First-principles data

compound  symmetry  case  theory  remark  result  experimental value
BiFeMoP  No. 156  under +3.38% shear between [0001] and [1-100]  DFT (PBE)  doubtful: it includes the strain energy of another functional's geometry  elastic strain energy 5.146 meV/atom  -
As2GePb  No. 160  constrained to the PbSiAs2 lattice  DFT (PBE)  -  computed energy band gap 0.00 eV  -
NbMoSe4  -  sheet, +1.6% biaxial strain in its plane  DFT (PBEsol)  -  near-Fermi-level density of states (DOS, window half-width ≈ 0.2 eV) 0.595 states/eV per atom; elastic strain energy 5.350 meV/atom; avg. in-plane σ_2D (tension > 0) 1.814 N/m  -
CsGe3O9V  No. 188  -  PBE+U  -  net spin moment 0.00 μB per atom  -
Ca2Mg2OF6  Pmmn  +2% biaxial strain in the (001) plane  MACE-MPA-0 (machine-learned potential)  -  mean atomic volume 13.4 Å^3/atom  -
P2PbSi  No. 160  -  r2SCAN+rVV10  doubtful  directionally averaged hole effective mass (harmonic mean) 0.464 m_e  -
IrNi5Pd2Si8  No. 6  under uniaxial strain of +0.75% in the [100] direction  DFT (PBE)  -  lattice parameter a 5.362 Å; unit-cell parameter b 3.379 Å; unit cell dimension c 11.74 Å; crystallographic density D_x 7.205 g/cm³; mean NN distance 2.337 Å; shortest Ir–X distance (X in the first shell) 2.398 Å  -
GeO6Si2  No. 5  +2% equibiaxial strain in (001)  rigid-ion Morse (force field)  -  elastic strain energy 2.423 meV/atom; mean in-plane stress σ_∥ (positive = tensile) 1.377 GPa  -
Al2GaN6Sc3  No. 8  -  DFT (PBEsol)  doubtful  directionally averaged hole effective mass (harmonic mean) 1.462 m_e  -
In8P7As  Fmm2  +1% biaxial strain in the (001) plane  DFT (PBEsol)  -  distance from indium to the furthest atom in its first coordination sphere 2.628 Å; lattice strain perpendicular to the (001) planes -1.125 %  -
ordered In0.25Ga0.25Al0.5N  No. 111  +2% axial strain along [100] at fixed cross-section  PET-OMat-S (machine-learned potential)  -  elastic strain energy 3.797 meV/atom; uniaxial tensile stress (negative in compression) 4.912 GPa  -
CoMnNb2Sb2  No. 160  under uniaxial strain of -3% in the [11-20] direction  DFT (PBE)  -  computed direct band gap 0.217 eV  -
AgAuCu2Sn4  No. 156  -  SevenNet-l3i5 (machine-learned potential)  -  C44 24.68 GPa; polycrystalline Poisson's ratio ν (Hill average) 0.394; longitudinal acoustic velocity (polycrystalline average) 3.183 km s⁻¹; speed of sound (shear waves, polycrystal) 1.331 km s⁻¹; Debye temperature from elastic constants 161.0 K  -
CoFe6Pt  No. 123  -3% equibiaxial strain in (110)  DFT (PBEsol)  -  mean atomic volume 11.6 Å^3/atom  -
Co2Ir  No. 71  +4.5% biaxial strain parallel to (010), zero out-of-plane strain  PET-OMat-S (machine-learned potential)  -  elastic strain energy 48.97 meV/atom; mean in-plane stress σ_∥ (positive = tensile) 14.05 GPa  -
I2SSb2Se  No. 31  -  PBE+D3(BJ)  -  lattice parameter a 4.082 Å; unit-cell parameter b 8.547 Å; unit cell dimension c 10.25 Å; crystallographic density D_x 5.651 g/cm³; mean NN distance 2.764 Å; shortest I–X distance (X in the first shell) 3.125 Å  -
IPW  -  free-standing 2D crystal  DFT (PBEsol)  doubtful  near-Fermi-level density of states (DOS, window half-width ≈ 0.2 eV) 0.509 states/eV per atom  -
ZrGeO4  P21/m  -  DFT (PBEsol)  -  directionally averaged hole effective mass (harmonic mean) 2.224 m_e  -
La2ScAlO6  P4/mmm  -  MACE-MPA-0 (machine-learned potential)  -  formation enthalpy -3.47 eV per atom  -
O3VY  No. 221  -  PET-OMat-S (machine-learned potential)  -  bulk modulus B 171 GPa  -
AgPd3Zn4  No. 166  at a pressure of 4 GPa  DFT (PBEsol)  -  mean atomic volume 14.0 Å^3/atom  -
ordered TiSi0.5Ge0.5  No. 12  -1.2% equibiaxial strain in (001)  DFT (PBEsol)  -  mean atomic volume 14.8 Å^3/atom  -
ScCuSTe  Pmm2  -  rSCAN  -  mean atomic volume 21.7 Å^3/atom  -
CoMnPd3Pt3  No. 25  -  DFT (PBE)  -  lattice parameter a 3.894 Å; unit-cell parameter b 3.894 Å; unit cell dimension c 7.819 Å; crystallographic density D_x 14.26 g/cm³; mean NN distance 2.738 Å; shortest Pd–X distance (X in the first shell) 2.733 Å  -
HfO4Sn  No. 115  -  revPBE  -  electron effective mass 0.29 m_e  -
rock-salt TaC  Fm-3m  -  PET-MAD-S 1.6 (machine-learned potential)  without LO-TO splitting  highest Γ-point phonon frequency 513 cm⁻¹  -
Cd2HgS2Se  No. 156  -  GLLB-SC  -  electron effective mass 0.09 m_e  -
Al2CsZn2  No. 139  -  DFT (PBEsol)  -  mean atomic volume 23.8 Å^3/atom  -
Au3In2  P-3m1  +2.4% biaxial strain in the (0001) plane  PET-MAD-S 1.6 (machine-learned potential)  -  mean atomic volume 21.9 Å^3/atom  -
NaO6ScTi2  No. 121  -  DFT (PBE)  -  electron effective mass 1.30 m_e  -
ScAuZn  Cmcm  -  PET-OMat-S (machine-learned potential)  without LO-TO splitting  highest Γ-point phonon frequency 204 cm⁻¹  -
magnesium monoxide (MgO)  -  +1.6% biaxial strain parallel to (111), zero out-of-plane strain  DFT (PBE)  -  ⟨ε_∞⟩ 3.209; n_avg (long-wavelength limit, mean over directions) 1.791; optical birefringence (extraordinary minus ordinary) -0.007  unstrained MgO (Fm-3m): electronic permittivity = 2.95 (table mostly at 300 K), refractive index = 1.7 (infrared material)